Calculated properties

DFT (PBEsol) run on tetragonal HgAg₂I₄ (I-42m) (remark: without LO-TO splitting) finished: highest optical phonon frequency at Γ = 130 cm^-1
BEEF-vdW run on NbS2 (R-3m), at 0.5 GPa finished: electronic density of states near the Fermi level (within about 0.2 eV) = 0.638 states/eV per atom, mean Fermi velocity ⟨v_F⟩ = 4.095 10⁵ m/s
hybrid DFT (HSE06) run on orthorhombic K₂PtSe₂ (Immm), lattice parameters set to K₂PtS₂ values finished: computed lowest direct bandgap = 2.722 eV
DFT (PBEsol) run on hexagonal LuAuGe (P6₃mc), uniaxially strained by -2% along [1-100] (remark: doubtful) finished: EPC constant λ = 0.193, electron mean free path at 300 K = 19.08 nm
DFT (LDA) run on trigonal Ca₃N₂ (P-3m1) finished: average volume per atom = 16.2 A^3/atom
DFT (LDA) run on hexagonal NiSnO₂ (P6₃/mmc) (remark: not the ground state) finished: total magnetic moment per atom = 0.25 Bohr magnetons per atom
LC-ωPBE run on RbK3Na2Sb2 (P3m1) finished: minimum optical phonon frequency ω_min at the Γ point (imaginary modes negative) = 40.74 cm^-1
DFT (PBEsol) run on tetragonal Ir₃Zn (P4/mmm) finished: minimum optical phonon frequency ω_min at the Γ point (imaginary modes negative) = 104.8 cm^-1